DFT results

With r2SCAN+rVV10, we obtain for tetragonal Rb₂HfBr₂Cl₄ (space group I4/mmm, No. 139) an energy above the convex hull of 3 meV/atom, a cohesive energy (E_coh) of 4.03 eV per atom, a D_calc of 4.05 g/cc and a formation energy E_f calculated with spin–orbit coupling (SOC) of -2.191 eV per atom.
With HSE, we obtain for monoclinic K(H₃PO₄)(H₂PO₄) (space group P2₁/c, No. 14) a calculated smallest direct band-gap energy E_g,dir of 7.60 eV and a calculated energy gap including spin-orbit interaction of 7.53 eV.
Calculations on monoclinic Y₆SiTe₃Se₂ (space group C2/m, No. 12) with r2SCAN+rVV10 yield a D(E_F) with spin-orbit interaction of 0.39 per eV per atom.
Calculations on tetragonal Sm₂InGe₂ (space group P4/mbm, No. 127) with r²SCAN yield a Sm 5d orbital occupancy per atom of 2.2, a barycentre of the filled part of the Sm 5d band referenced to the Fermi energy of -2.43 eV, an In 5s orbital occupancy per atom of 1.2, a barycentre of the filled part of the In 5s band referenced to the Fermi energy of -5.61 eV, an In 5p orbital occupancy per atom of 1.9 and a barycentre of the filled part of the In 5p band referenced to the Fermi energy of -3.04 eV.
With r²SCAN, we obtain for Ti2Nb2C3 (space group C2/m) a (ρλ)_max (worst transport axis) of 29.9 ×10⁻¹⁶ Ω m².
Calculations on tetragonal NbPt₆Sn (space group P4/mmm, No. 123) with r²SCAN yield a (ρλ)_max (worst transport axis) of 19.4 ×10⁻¹⁶ Ω m².
With r²SCAN, we obtain for tetragonal MgZrIr₄Zn₂ (space group P4/mmm, No. 123) a Re(ε) at 633 nm of 7.4 and an ε_2 at 633 nm of 18.
With r2SCAN+rVV10, we obtain for orthorhombic PtBi₂ (space group Pnnm, No. 58) a (ρλ)_max (worst transport axis) of 19.8 ×10⁻¹⁶ Ω m².